Computed values

r2SCAN run on TaRuCoAl [P4mm] finished: volume = 14 Å³/atom
mBEEF run on In6NP4As [R3], (0001) plane strained biaxially by -2% finished: calculated band gap = 0.2 eV
r2SCAN run on SrMg2InGe [I4mm] finished: density of states within about 0.2 eV of the Fermi level = 0.243 states/eV per atom, Drude plasma energy (mean over directions) = 4.116 eV, Drude plasma energy (in the basal plane) = 4.707 eV, Drude plasma energy (along c) = 2.553 eV, resistivity times mean free path, ρλ (mean over directions) = 24.96 10⁻¹⁶ Ω m², resistivity times mean free path, ρλ (in the basal plane) = 19.36 10⁻¹⁶ Ω m²
BEEF-vdW run on ZrSe2Br2 [C2/m] finished: volume = 31 Å³/atom
PBEsol run on Zr4Te3S [Pm] finished: density of states within about 0.4 eV of the Fermi level = 0.469 states/eV per atom, shear modulus (Hill average) = 41.60 GPa, Young's modulus (Hill average) = 109.4 GPa, highest zone-centre vibration of the computed cell = 280.2 cm⁻¹, Poisson's ratio (Hill average) = 0.315, longitudinal speed of sound in a polycrystal = 4.599 km/s
PBEsol run on SrPt2SiAl [I-4m2] finished: resistivity times mean free path, ρλ (along c) = 29.29 10⁻¹⁶ Ω m²
PET-OMAD-S (machine-learned potential) run on Al2GaB2P5 [Cm], uniaxial strain ∥ [010]: +3% finished: energy relative to the unstrained cell = 6.815 meV/atom, uniaxial stress, positive in tension = 4.392 GPa
PBEsol run on ThOsH6 [R-3m] finished: volume = 8 Å³/atom
r2SCAN run on Al2TaNbSe8 [Immm] finished: volume = 23 Å³/atom
PBEsol run on Ba3Lu4O9 [R32], (0001)-plane biaxial strain: +2%, cell clamped out of plane (remark: doubtful: two programs disagree under PBEsol) finished: energy relative to the unstrained cell = 11.11 meV/atom
r2SCAN run on Cs3RbNa2As2 [P3m1] finished: volume = 40 Å³/atom
vdW-DF-cx run on MgZrZn2 [P4/mmm] finished: calculated band gap = 0.0 eV
r2SCAN+D3(BJ) run on ZrPtS2Se2 [P3m1], in the TiPtS2Se2 lattice finished: lowest optical phonon at the zone centre (negative if imaginary) = 34.35 cm⁻¹
SOGGA run on Nb3Al2 [P4/mbm] finished: volume = 17 Å³/atom
LDA run on SnSi3Ge4 [P3m1] finished: volume = 23 Å³/atom
r2SCAN run on wurtzite magnesium telluride, (0001)-plane biaxial strain: +1.5%, cell clamped out of plane finished: mean distance to the nearest neighbour = 2.823 Å, shortest distance from Te to its first shell of neighbours = 2.823 Å, longest distance from Te to its first shell of neighbours = 2.828 Å
PET-OMAD-S (machine-learned potential) run on Cd3Pt4In [I4/mmm] finished: bulk modulus = 156 GPa
r2SCAN+rVV10 run on Si2S3 [R-3m], in the Ge2S3 lattice (remark: without LO-TO splitting) finished: highest zone-center phonon = 445 cm-1
LDA run on NbMoN2 [Pmc2_1] finished: density of states within about 0.2 eV of the Fermi level = 0.411 states/eV per atom
PBEsol run on Mg2Cd4SeTe5 [P3m1] finished: bulk modulus = 41 GPa
r2SCAN+D3(BJ) run on hafnium diselenide [R-3m], external pressure of 2 GPa (remark: without LO-TO splitting) finished: highest zone-center phonon = 226 cm-1
r2SCAN+SOC run on TiCuGeSi [P4/nmm] finished: density of states within about 0.2 eV of the Fermi level = 0.489 states/eV per atom
PET-MAD-S 1.6 (machine-learned potential) run on Mo2Ge [P4/nmm] finished: volume = 15 Å³/atom
PBEsol run on WRh4 [I4/mmm] finished: volume = 14 Å³/atom